{"compound": "Pd4Au3Al2", "space_group": "C2/m", "method": "r2SCAN", "imaginary dielectric function ε_2 (interband only) at 0.5 eV": 66, "imaginary dielectric function ε_2 (interband only) at 0.75 eV": 38, "imaginary dielectric function ε_2 (interband only) at 1 eV": 24, "imaginary dielectric function ε_2 (interband only) at 1.25 eV": 17, "imaginary dielectric function ε_2 (interband only) at 1.5 eV": 18, "imaginary dielectric function ε_2 (interband only) at 2 eV": 13}
{"compound": "V₆Fe₅Ru", "space_group": "Immm, no. 71", "method": "r2SCAN", "mean atoms-in-molecules (AIM) basin volume for V [Å³]": 10.4, "mean atoms-in-molecules (AIM) basin volume for Fe [Å³]": 14.2, "mean atoms-in-molecules (AIM) basin volume for Ru [Å³]": 18.8}
{"compound": "SrRhGa₁₁", "space_group": "C2/m, no. 12", "method": "r2SCAN", "CIELAB lightness L*": 88, "CIE a*": 1, "b* value": 0.00, "CIELAB chroma C*": 1}
{"compound": "CsUTiSe₅", "space_group": "Pmma, no. 51", "method": "r2SCAN+rVV10", "mean atoms-in-molecules (AIM) charge on Cs [e]": 0.82, "mean atoms-in-molecules (AIM) charge on U [e]": 1.94, "mean atoms-in-molecules (AIM) charge on Ti [e]": 1.60, "mean atoms-in-molecules (AIM) charge on Se [e]": -0.87}
{"compound": "Sc2CoSn2", "space_group": "Ibam", "method": "r2SCAN", "shortest Co–Sn bond length [angstrom]": 2.59, "shortest Sc–Co bond length [angstrom]": 2.68}
{"compound": "NbPdPt", "space_group": "Pmmm, no. 47", "method": "r2SCAN", "E_form [eV/atom]": -0.6}
{"compound": "K₂ThGe₂O₆", "space_group": "C2/m, no. 12", "method": "r2SCAN", "CBM effective mass [mₑ]": 1.30}
{"compound": "AgZnF5", "space_group": "P-1", "method": "r2SCAN+SOC", "SOC-corrected r2SCAN band gap [eV]": 0.78}
{"compound": "Mn2PtAl", "space_group": "I-4m2", "method": "r2SCAN", "imaginary dielectric function ε_2 (interband only) at 3 eV": 17, "imaginary dielectric function ε_2 (interband only) at 5 eV": 8.7}
{"compound": "Ti₅Pd₄In", "space_group": "Pmmm, no. 47", "method": "r2SCAN", "PDOS(E_F) of titanium 3d orbitals per eV per atom of Ti": 1.07, "PDOS(E_F) of palladium 4d orbitals per eV per atom of Pd": 0.28, "PDOS(E_F) of indium 5s orbitals per eV per atom of In": 0.066, "PDOS(E_F) of indium 5p orbitals per eV per atom of In": 0.19}
{"compound": "La₂FeCo₃Si₄", "space_group": "P-4m2, no. 115", "method": "r2SCAN", "ω_p [eV]": 2.12, "rms electron group velocity at E_F [×10⁵ m/s]": 2.25, "interconnect figure of merit ρλ [×10⁻¹⁶ Ω m²]": 27.7, "ω_p,min [eV]": 2.03, "largest principal plasma frequency [eV]": 2.29, "ρ × λ (best axis) [×10⁻¹⁶ Ω m²]": 25.8}
{"compound": "Cr₂Pt₉Sb", "space_group": "P4/mmm, no. 123", "system": "121Sb Mössbauer spectrum", "method": "r2SCAN", "Sb Mössbauer shift δ (w.r.t. InSb) [mm/s]": 0.68, "Sb Mössbauer quadrupole coupling constant e²qQ [mm/s]": -1.44, "electric field gradient V_zz at Sb [×10²¹ V/m²]": 3.29, "Sb-site field-gradient asymmetry parameter": 0.00}
{"compound": "Mg₆CrN₅", "space_group": "P6₃/mcm, no. 193", "method": "r2SCAN", "pressure coefficient of the band gap dE_g/dP [meV/GPa]": -2.7, "computed hydrostatic deformation potential of the gap (dE_g/dlnV) [eV]": 0.29, "computed hydrostatic deformation potential of the lowest direct gap (dE/d ln V) [eV]": 0.15, "logarithmic derivative of the magnetic moment with respect to volume": 0.27, "bulk modulus −V(∂P/∂V) [GPa]": 108}
{"compound": "Na₂BiAuCl₆", "space_group": "P1, no. 1", "method": "r2SCAN+rVV10", "occupation n_6s per Bi atom": 2.0, "centroid of the occupied Bi 6s PDOS (E_VBM = 0) [eV]": -9.35, "occupation n_6p per Bi atom": 1.8, "occupation n_5d per Au atom": 9.6, "centroid of the occupied Au 5d PDOS (E_VBM = 0) [eV]": -1.58, "occupation n_3p per Cl atom": 5.5}
{"compound": "C₁₃H₁₃NO₂S", "space_group": "P2₁, no. 4", "method": "r2SCAN+rVV10", "electric field gradient V_zz at N [×10²¹ V/m²]": -7.38, "N-site field-gradient asymmetry parameter": 0.04, "size of the N NMR quadrupolar coupling C_Q [MHz]": 3.65, "highest NQR transition frequency for N [MHz]": 2.77, "electric field gradient V_zz at S [×10²¹ V/m²]": 15.7, "S-site field-gradient asymmetry parameter": 0.47}
{"compound": "LaRh₃Si₂", "space_group": "Imma, no. 74", "method": "r2SCAN", "bare Drude plasma energy [eV]": 2.63, "minimum unscreened plasma energy over polarizations [eV]": 2.03, "energy of the lowest plasmon mode [eV]": 16.02, "total solar absorptance of an opaque surface [%]": 47, "VLT (10 nm film) [%]": 24, "bandwidth of hyperbolic dispersion [eV]": 0.00}
{"compound": "Co₇NiP₄", "space_group": "Pm, no. 6", "method": "r2SCAN", "electric field gradient V_zz at Ni [×10²¹ V/m²]": -3.46, "Ni-site field-gradient asymmetry parameter": 0.40, "size of the Ni NMR quadrupolar coupling C_Q [MHz]": 13.6, "highest NQR transition frequency for Ni [MHz]": 6.95}
{"compound": "Ba₆As₃Br₂Cl", "space_group": "P-3m1, no. 164", "method": "r2SCAN+rVV10", "CBM effective mass [mₑ]": 0.46}
{"compound": "InHf4N3", "space_group": "P63/mmc", "method": "r2SCAN", "ε_1 at 633 nm": -4.4, "imaginary part of the dielectric constant at a wavelength of 633 nm": 24}
{"compound": "Ti₂CoPt", "space_group": "P2/m, no. 10", "method": "r2SCAN", "K_0 [GPa]": 170}
{"compound": "RhPt₉Al₂", "space_group": "P4/mmm, no. 123", "method": "r2SCAN", "remark": "metallic, and in good metals electrons carry most of the heat", "bulk-to-shear modulus ratio": 3.08, "longitudinal speed of sound [km/s]": 4.48, "shear wave velocity [km/s]": 2.14, "Debye sound velocity v_D [km/s]": 2.40, "Debye temperature T_D [K]": 291, "minimal lattice thermal conductivity (k_min) [W m⁻¹ K⁻¹]": 0.81}
{"compound": "Sc₂Fe₅C₄", "space_group": "Fmmm, no. 69", "method": "r2SCAN", "E_form [eV/atom]": -0.1}
{"compound": "YbAgSe₂", "space_group": "P2₁2₁2₁, no. 19", "method": "r2SCAN+rVV10", "PDOS(E_F) of silver 4d orbitals per eV per atom of Ag": 0.16, "PDOS(E_F) of ytterbium 5d orbitals per eV per atom of Yb": 0.053, "PDOS(E_F) of ytterbium 4f orbitals per eV per atom of Yb": 1.49, "PDOS(E_F) of selenium 4p orbitals per eV per atom of Se": 0.37}
{"compound": "La₂Pd₆BAs", "space_group": "R-3m, no. 166", "method": "r2SCAN", "occupation n_5d per La atom": 1.9, "centre of gravity of the occupied La 5d states with respect to the Fermi energy [eV]": -2.85, "occupation n_4f per La atom": 0.2, "centre of gravity of the occupied La 4f states with respect to the Fermi energy [eV]": -2.51, "occupation n_4d per Pd atom": 9.2, "centre of gravity of the occupied Pd 4d states with respect to the Fermi energy [eV]": -3.32}